Calculated properties

4H-CSi, silicon antisite on the carbon site adjacent to a silicon antisite on the carbon site, 4H polytype, charge +1, spin 1/2, on the hexagonal site of C and the hexagonal site of C, about Cs symmetry, nucleus: Si with 2 C at 1.81 Å and 2 Si at 2.17 Å, 2.17 Å from the atom with the most spin | DD-PBE0 on HSE06 geometries | net spin on the atom (in its Voronoi cell): 0.133 electrons
HfO₂ (Pca2₁), titanium substitutional on hafnium adjacent to a silicon substitutional on hafnium, charge +1, spin 1/2, about C1 symmetry, nucleus: Ti with 6 O at 1.84 to 2.24 Å, part of the defect, 5.13 Å from the atom with the most spin | DD-PBE0 on HSE06 geometries (remark: a lower, rearranged state exists; the electron may be partly the host's own) | net spin on the atom (in its Voronoi cell): 0.000 electrons